When TiRh<sub>5</sub>Al<sub>4</sub> (No. 123) is calculated with DFT (r2SCAN), the formation energy per atom is -1.1 eV/atom.

When TmP5O14 (C2/c) is calculated with r2SCAN shifted to the HSE06 gap, the RI (589 nm, ⊥ bc plane) is 1.59, the refractive index along the b axis at 589 nm is 1.61 and the c-axis refractive index at 589 nm is 1.62.

We ran DFT (r2SCAN) on NdAgPb (No. 186) and found that its R(450 nm) is 47 %, its R(550 nm) is 54 %, its R(633 nm) is 56 % and its R(650 nm) is 57 %.

We ran DFT (r2SCAN) on Y3Cu4Si2 (P-62m) and found that its shortest Cu–Cu bond length is 2.61 Å, its distance between the nearest copper and silicon atoms is 2.62 Å and its distance between the nearest yttrium and copper atoms is 2.75 Å.